Simulation summary

- Ba2Ag3InBi4 (P-4m2): r2SCAN+rVV10 density of states at the Fermi energy 0.23 per eV per atom
- HfPu3S8Tl3 (R-3m): HSE06 calculated electronic band gap 2.0 eV